Computed values

At the PBEsol level, beryllium phosphide (BeP2) (P2_1/c, monoclinic) (at 5 GPa) (remark: doubtful) shows an average electron effective mass of 0.42 m_0.
According to PET-OMat-S (machine-learned potential), MnCo5Al6 (Cmmm) has a B0 of 169 GPa.